Calculated properties

L10 NiFe in P4/mmm, tetragonal, (101) slab, 6.2 Å thick film
functional: PBEsol
DOS within ~0.2 eV of E_F: 0.941 states/eV per atom
DOS spin polarization near E_F: -65.40 %
largest local spin magnetic moment μ_spin: 2.815 μB

hcp Al, (112̄0) slab, 11.4 Å thick film
functional: PBE
DOS within ~0.2 eV of E_F: 0.448 states/eV per atom

HfSnSe4 in I41/a, (001) surface, 6.9 Å film
functional: PBE
remark: doubtful
DOS within ~0.2 eV of E_F: 0.487 states/eV per atom

Ta2AsP in Imm2
functional: r2SCAN
DOS within ~0.2 eV of E_F: 0.127 states/eV per atom

RhNiAl₂ in P4/mmm, tetragonal
functional: PBEsol
DOS within ~0.2 eV of E_F: 0.442 states/eV per atom
Fermi velocity averaged over the Fermi surface: 4.484 10⁵ m/s

Li₄Mg in C2/m, monoclinic, (100) slab, 20.5 Å thick film
functional: r2SCAN
DOS within ~0.2 eV of E_F: 0.489 states/eV per atom

PtPd₃Ni₂Si₃ in Amm2, orthorhombic
functional: r2SCAN
DOS within ~0.2 eV of E_F: 0.205 states/eV per atom

ZrN in P6₃/mmc, hexagonal
functional: r2SCAN
DOS within ~0.2 eV of E_F: 0.284 states/eV per atom

TiSnSe₄ in P2/m, monoclinic, nanosheet, 2L
functional: PBE+D3(BJ)
DOS within ~0.2 eV of E_F: 0.223 states/eV per atom

MoN, (112̄0)-cut slab, thickness of about 9 Å, with substitution of the outermost Mo by W
functional: PBE
DOS within ~0.2 eV of E_F: 0.648 states/eV per atom

Ti₄NbN₅ in I4/m, tetragonal, (100) slab, 13.5 Å thick film
functional: PBE
DOS within ~0.2 eV of E_F: 0.448 states/eV per atom

Heusler Co₂MnGa in Fm3̄m, cubic, (110) slab, 4.0 Å thick film
functional: PBEsol
DOS within ~0.2 eV of E_F: 1.237 states/eV per atom
DOS spin polarization near E_F: -25.76 %
largest local spin magnetic moment μ_spin: 3.153 μB

CuInSe₂ in R3m, rhombohedral
functional: r2SCAN
DOS within ~0.2 eV of E_F: 0.084 states/eV per atom

cubic PdSe₂, (010) slab, 9.4 Å thick film
functional: PBE
DOS within ~0.2 eV of E_F: 0.416 states/eV per atom

B2 LiAg, (110) slab, 13.2 Å thick film
functional: PBE+D3
remark: doubtful
DOS within ~0.2 eV of E_F: 0.304 states/eV per atom

TiNbAlC in P6̄m2, hexagonal
functional: PBE
DOS within ~0.2 eV of E_F: 0.339 states/eV per atom